| Crystal | Symmetry | Case | Theory | Metastable ε(+4/+3) − E<sub>v</sub> [eV] | Metastable ε(-2/-3) − E<sub>v</sub> [eV] |
|---|---|---|---|---|---|
| monoclinic ZrO<sub>2</sub> | P2<sub>1</sub>/c, monoclinic | complex of a calcium atom occupying a zirconium lattice site and a nitrogen atom occupying an oxygen lattice site | r²SCAN | -0.51 | 1.62 |